DFT results

Task: estimate the r2SCAN result for rhombohedral perovskite lanthanum aluminate.
Answer: electron effective mass m* 0.73 m_e

Task: estimate the PBE result for ordered In0.25Sc0.5Al0.25N in P3m1.
Answer: electron effective mass m* 0.29 m_e

Q: What does r2SCAN+D3(BJ) give for ordered AlSe0.75S0.25 in P3m1?
A: The electron effective mass m* is 0.49 m_e.

Task: estimate the LDA result for Al5P3As2 in R3m.
Answer: electron effective mass m* 0.33 m_e